cubic ZnMg3O4 in P-43m, -0.5% biaxial strain in the (001) plane by PBE -> εs 6.7
cubic NbPbBaKO6 in F-43m by PBEsol -> εs 36.7
zinc-blende AlAs in F-43m by PBEsol -> εs 11.6; vs experiment: static permittivity 10.06 (zincblende)
cubic LiNa3I4 in P-43m by PBE -> εs 4.6
trigonal AlGaP2 in P3m1, -1% uniaxial strain along [11-20] by r2SCAN -> εs 10.4
tetragonal Al2GaInN4 in I-4 by PBEsol -> εs 10.2
trigonal SiO2 in P3121, +3.6% biaxial strain in the (0001) plane by PBEsol -> εs 4.6; vs experiment: unstrained SiO2 (α-quartz, P3121): static permittivity 4.6 (single crystal)
Mg2SSe in P-4m2, -1% uniaxial strain along [110] by PBEsol -> εs 7.0
cubic SrF2 in Fm-3m, -0.5% biaxial strain in the (110) plane by r2SCAN -> εs 6.5; vs experiment: unstrained SrF2 (Fm-3m): static permittivity 6.45 (single crystal, 300 K, at 8.5 GHz)
tetragonal AlGa4As5 in I-4m2, on the lattice of Ga4AlP5 by PBE (remark: doubtful) -> εs 12.8
hexagonal HfSi2C3 in P63mc, on the lattice of TiSi2C3 by PBE (remark: doubtful) -> εs 15.3
orthorhombic HfGeO4 in Cmmm by BLYP -> εs 22.4